Computed values

At the r2SCAN + Boltzmann transport with a constant mean free path level, Zr5AlSb3 (P63/mcm) (r2SCAN structure) (remark: this method missed its lab check; the bands' parts of the mean Hall coefficient nearly cancel, so unequal scattering could change even its sign) shows a 295 K ordinary Hall coeff. (low field, B along a, − for electrons, + for holes) of 4.91 ×10⁻¹⁰ m³/C, a low-field ordinary Hall coefficient R_H at 295 K for B ∥ c of -10.7 ×10⁻¹⁰ m³/C and an ordinary R_H at 295 K (low-field limit, directional average, negative if electron-like) of -0.298 ×10⁻¹⁰ m³/C.